[PET-MAD-S 1.6 (machine-learned potential)] Ca5Bi2O2 in P4/mmm, +3.6% biaxial strain in the (001) plane, other dimensions held: E(ε) − E(0) = 24.52 meV/atom, mean in-plane stress (negative in compression) = 4.157 GPa
[PET-OMat-S+D3(BJ) (machine-learned potential)] Sn2PtS6 in C2/m, #12, -1% biaxial strain in the (001) plane: E(ε) − E(0) = 1.117 meV/atom, mean in-plane stress (negative in compression) = -0.900 GPa
[r²SCAN] α-plumbic oxide, -1.6% uniaxial strain along [001]: E(ε) − E(0) = 1.569 meV/atom, uniaxial normal stress (compression negative) = -2.097 GPa
[PET-OMat-S (machine-learned potential)] GaAlBi2 in Pmm2, #25, +3% biaxial strain in the (001) plane, other dimensions held: E(ε) − E(0) = 14.84 meV/atom, mean in-plane stress (negative in compression) = 2.176 GPa